{"formula": "W", "sg": "Im-3m", "case": "randomly placed Ir atoms on W sites, 3.0 per 100 lattice sites", "xc": "DFT (PBEsol)", "RMS atomic displacement from lattice sites [angstrom]": 0.03, "largest principal strain against the perfect crystal at equal volume, in any cell, uncertain by up to 2 points [%]": 0.1}